Compound  Symmetry  Theory  Result
CsNaHfF₆ (cesium sodium hafnium fluoride)  Pnma  DFT (r2SCAN)  electronic contribution to the dielectric constant 2.08
CrB-type ScGa  -  DFT-PBEsol  computed bandgap energy 0.00 eV
SrHf(PO₄)₂  C2/m  DFT (r2SCAN)  V/N 13.9 Å³/atom
Sc₂CN  R-3m  DFT (r2SCAN)  mass density 3.96 g/cm³; N(EF) 0.41 per eV per atom